DFT results

Task: estimate the PBEsol on HSE06 geometries result for O on As's site next to a vacancy of Ga in zinc-blende GaAs (space group F-43m) (charge 0, spin 1, about Cs symmetry, nucleus: As with 3 Ga at 2.44 to 2.46 Å, with the most spin, mean of 2 alike) (remark: the isotropic part lacks core polarization; in a test radical the isotropic part was over 25% off the all-electron value).
Answer: Fermi contact hyperfine constant of ⁷⁵As 142 MHz and axial hyperfine interaction parameter b for ⁷⁵As (where A∥ = a + 2b) 42.7 MHz